Calculated properties

FeNi<sub>7</sub>B<sub>4</sub> [Cmm2] by DFT-PBEsol => near-Fermi-level density of states (DOS, window half-width ≈ 0.4 eV) 0.704 states/eV per atom, spin polarisation of the electronic states near the Fermi level -10.88 %, Hill shear modulus 115.5 GPa, aggregate Young's modulus Y (VRH) 303.9 GPa, maximum local spin moment 1.630 Bohr magnetons, Poisson's ratio from the Hill-averaged bulk and shear moduli 0.316
ordered Cs<sub>0.5</sub>Rb<sub>0.5</sub>CdSb<sub>0.5</sub>P<sub>0.5</sub> [P-3m1], in the CsRbZn<sub>2</sub>SbP lattice by DFT (r2SCAN) => near-Fermi-level density of states (DOS, window half-width ≈ 0.4 eV) 0.129 states/eV per atom
TaV3Co4Ge4 [Pm] by DFT (r2SCAN) => near-Fermi-level density of states (DOS, window half-width ≈ 0.4 eV) 0.712 states/eV per atom
nickel gallium sulfide (NiGa<sub>2</sub>S<sub>4</sub>) [C2/m] by rev-vdW-DF2 => near-Fermi-level density of states (DOS, window half-width ≈ 0.4 eV) 0.275 states/eV per atom, maximum local spin moment 1.017 Bohr magnetons